rutile TiO2 with 2 Y_Ti and 1 V_O per 8-f.u. cell (lowest arrangement found, (110) film at -2% biaxial strain, space group P1) was studied in r²SCAN+rVV10 (remark: not checked against measurements; for one orientation of the dopants), where its Y effective coordination number equals 5.7, its maximum displacement of yttrium atoms from their ideal sites equals 0.31 Å and its maximum displacement of oxygen atoms from their ideal sites equals 0.39 Å. Y/Nb co-doped orthorhombic Pbcn HfO2 with 12.5% Y and 12.5% Nb on the cation sites (stress-free, one quasi-random Hf24Y4Nb4O64 cell) was studied in r²SCAN+rVV10, where its effective coordination number of yttrium equals 5.8, its average first-shell bond length of Y equals 2.222 Å, its effective coordination number of hafnium equals 5.8, its average first-shell bond length of Hf equals 2.081 Å, its effective coordination number of niobium equals 5.5 and its average first-shell bond length of Nb equals 1.976 Å. Within r²SCAN+rVV10, tetragonal (P42/nmc) HfO2 with Y on 3.12% of the cation sites and Ta on 3.12% of the cation sites (stress-free, one quasi-random Hf30YTaO64 cell) is found to have an effective coordination number of yttrium of 7.6, an average first-shell bond length of Y of 2.295 Å, an effective coordination number of hafnium of 6.6, an average first-shell bond length of Hf of 2.136 Å, an effective coordination number of tantalum of 4.9 and an average first-shell bond length of Ta of 1.960 Å. t-phase Hf0.5Zr0.5O2 (P42/nmc) with 6.25% Y (cation-site basis) and 1.56% compensating O vacancies (O-site basis) (stress-free, one quasi-random Hf15Zr15Y2O63 cell) was studied in r²SCAN+rVV10, where its effective coordination number of yttrium equals 7.7, its average first-shell bond length of Y equals 2.313 Å, its effective coordination number of hafnium equals 6.6, its average first-shell bond length of Hf equals 2.138 Å, its effective coordination number of zirconium equals 6.9 and its average first-shell bond length of Zr equals 2.162 Å. Within r²SCAN+rVV10, Y,Ge-codoped m-ZrO2 (P21/c), 6.25% Y and 3.12% Ge per cation site, compensating V_O on 1.56% of O sites (stress-free, one quasi-random Zr29Y2GeO63 cell) is found to have an effective coordination number of yttrium of 6.6, an average first-shell bond length of Y of 2.258 Å, an effective coordination number of zirconium of 6.6, an average first-shell bond length of Zr of 2.138 Å, an effective coordination number of germanium of 4.7 and an average first-shell bond length of Ge of 1.856 Å. antipolar orthorhombic Pbca HfO2 with an yttrium cation fraction of 12.5% and a compensating oxygen-vacancy concentration of 3.12% of O sites (stress-free, one quasi-random Hf28Y4O62 cell) was studied in r²SCAN+rVV10, where its effective coordination number of yttrium equals 6.7, its average first-shell bond length of Y equals 2.281 Å, its effective coordination number of hafnium equals 6.6, its average first-shell bond length of Hf equals 2.126 Å, its effective coordination number of oxygen equals 3.4 and its average first-shell bond length of O equals 2.137 Å. polar o-HfO2 with 12.5% of the cations replaced by Y and 3.12% of the O sites left vacant as compensation ((111) film at 0% biaxial strain, one quasi-random Hf28Y4O62 cell) was studied in r²SCAN+rVV10, where its effective coordination number of yttrium equals 6.8, its average first-shell bond length of Y equals 2.286 Å, its effective coordination number of hafnium equals 6.5, its average first-shell bond length of Hf equals 2.125 Å, its effective coordination number of oxygen equals 3.4 and its average first-shell bond length of O equals 2.138 Å. Within r²SCAN+rVV10, tetragonal (P42/nmc) HfO2 with Y on 6.25% of the cation sites and compensating vacancies on 1.56% of the O sites (clamped to the polar phase's (001) plane at +1% biaxial strain, in its own lowest orientation, one quasi-random Hf30Y2O63 cell) (remark: the tetragonal cell is distorted, and is tetragonal only on average) is found to have an effective coordination number of yttrium of 7.5, an average first-shell bond length of Y of 2.321 Å, an effective coordination number of hafnium of 6.3, an average first-shell bond length of Hf of 2.119 Å, an effective coordination number of oxygen of 3.2 and an average first-shell bond length of O of 2.128 Å. Within r²SCAN+rVV10, antipolar orthorhombic Pbca Hf0.5Zr0.5O2 with an yttrium cation fraction of 6.25% and a compensating oxygen-vacancy concentration of 1.56% of O sites (clamped to the polar phase's (111) plane at +2% biaxial strain, in its own lowest orientation, one quasi-random Hf15Zr15Y2O63 cell) is found to have an effective coordination number of yttrium of 6.4, an average first-shell bond length of Y of 2.278 Å, an effective coordination number of hafnium of 6.7, an average first-shell bond length of Hf of 2.145 Å, an effective coordination number of zirconium of 6.6 and an average first-shell bond length of Zr of 2.158 Å. Within r²SCAN+rVV10, polar orthorhombic (Pca21) ZrO2 with Y on 12.5% of the cation sites and compensating vacancies on 3.12% of the O sites ((111) film at 0% biaxial strain, one quasi-random Zr28Y4O62 cell) (remark: a more distorted form of the stress-free polar phase is lower) is found to have an effective coordination number of yttrium of 6.8, an average first-shell bond length of Y of 2.298 Å, an effective coordination number of zirconium of 6.5, an average first-shell bond length of Zr of 2.138 Å, an effective coordination number of oxygen of 3.3 and an average first-shell bond length of O of 2.150 Å. (Al, Y)-codoped Hf0.5Zr0.5O2 in the antipolar Pbca structure (6.25% and 6.25% cation substitution, respectively, with compensating vacancies at 3.12% of O sites) (stress-free, one quasi-random Hf14Zr14Al2Y2O62 cell) was studied in r²SCAN+rVV10, where its effective coordination number of yttrium equals 6.3, its average first-shell bond length of Y equals 2.266 Å, its effective coordination number of oxygen equals 3.3 and its average first-shell bond length of O equals 2.118 Å. Within r²SCAN+rVV10, polar orthorhombic (Pca21) Hf0.5Zr0.5O2 with Y on 6.25% of the cation sites, compensating vacancies on 1.56% of the O sites and uncompensated vacancies on 1.56% of the O sites (stress-free, one quasi-random Hf15Zr15Y2O62 cell) is found to have an effective coordination number of yttrium of 6.4, an average first-shell bond length of Y of 2.258 Å, an effective coordination number of hafnium of 6.6, an average first-shell bond length of Hf of 2.129 Å, an effective coordination number of zirconium of 6.4 and an average first-shell bond length of Zr of 2.139 Å. the 8-formula-unit CaTiO3 perovskite supercell with 3 Y substituted for Ca and 3 Al for Ti (one quasi-random cell, stress-free, space group P1) was studied in r²SCAN+rVV10 (remark: not checked against measurements), where its Y effective coordination number equals 7.6, its maximum displacement of yttrium atoms from their ideal sites equals 0.36 Å, its average bond length d_av of Ti equals 1.946 Å, its length of the shortest bond to any titanium atom equals 1.895 Å, its Ti effective coordination number equals 5.9 and its maximum displacement of titanium atoms from their ideal sites equals 0.06 Å.